silver cadmium zinc telluride AgCdZnTe3 (space group P-3m1, #164) / r²SCAN+rVV10 / average volume per atom 30 Å3/atom
vanadium molybdenum carbide VMoC (space group P3m1, #156) / r2SCAN / average volume per atom 12 Å3/atom
thallium silicide TlSi6 (space group P-3m1, #164) / r²SCAN+rVV10 / average volume per atom 22 Å3/atom
yttrium zirconium tantalum carbide Y4Zr3Ta4C8 (space group C2/m, #12) / r2SCAN / average volume per atom 16 Å3/atom